Calculated properties

According to transition-state theory on r2SCAN+rVV10, the reaction Hf(NMe2)4 → Hf(NMe2)3* + NMe2* (Hf(NMe2)4 = tetrakis(dimethylamido)hafnium) at a full inhibitor layer of (dimethylamino)dimethyl(octyl)silane (bound by SiMe2(nOct)(NMe2) → SiC12H28N* + ½ H2; 1.9 per nm²), less one molecule per cell, on bare Ru(0001) (1.57 nm² cell, gas at 10 Pa) (remark: not checked against measurements; the reference layer relaxed to a lower form; with estimated vibrations) has a log10 of the pre-exponential factor for the reaction from the adsorbed state in s⁻¹ at 250 °C of 8.6 and a log10 of the surface reaction rate constant relative to the adsorbed state, k in s⁻¹, T = 250 °C of -5.1.
At the transition-state theory on r2SCAN+rVV10 level, the reaction MoOF4 → MoF4* + O* at a full inhibitor layer of butanethiol (bound by BuSH → C4H9S* + ½ H2; 6.1 per nm²) on clean W(110) (10 Pa gas pressure, 1.48 nm² cell) (remark: not checked against measurements; from a constrained structure, not a true saddle; the adsorbed precursor is ionized, so this holds only at about one per cell; the inhibitors move aside, over an unknown barrier; the top may be a constrained point on the way into the layer; with estimated vibrations) shows a log10 of the pre-exponential factor for the reaction from the adsorbed state in s⁻¹ at 400 °C of 12.2 and a log10 of the surface reaction rate constant relative to the adsorbed state, k in s⁻¹, T = 400 °C of -0.2.
At the transition-state theory on r2SCAN+rVV10 level, the reaction [C8H17S]* + Ru(tmm)(CO)3 → [C8H17S]Ru(tmm)(CO)2* + CO (Ru(tmm)(CO)3 = tricarbonyl(trimethylenemethane)ruthenium) at a full inhibitor layer of 1-octanethiol (bound by OctSH → C8H17S* + ½ H2; 5.6 per nm²) on bare TiN(100) (1.78 nm² cell, gas at 10 Pa) (remark: not checked against measurements; a structure isn't fully relaxed; from a constrained structure, not a true saddle; with estimated vibrations) shows a log10 of the pre-exponential factor for the reaction from the adsorbed state in s⁻¹ at 250 °C of 11.3 and a log10 of the surface reaction rate constant relative to the adsorbed state, k in s⁻¹, T = 250 °C of -101.8.